Task: estimate the r2SCAN result for tungsten on the indium site (W(In)) in InAs (indium monoarsenide) (charge +1, 2 unpaired electrons).
Answer: separation between the tungsten atom and each of its 4 nearest arsenic atoms 2.47 Å